Ru(PhEt)(chd) adsorbed on Ru(10-15) precovered with 5.9 CO per nm², 1.69 nm² cell, PhEt: ethylbenzene, chd: 1,3-cyclohexadiene by r2SCAN+rVV10//rev-vdW-DF2 (remark: the same calculation in rev-vdW-DF2 missed its lab check on clean surfaces; a bond is so stretched that an adsorbate may be little more than its pieces; an adsorbate's ring lies on the surface, and has nearly left its metal) => adsorption energy E_ads (negative = bound) -5.45 eV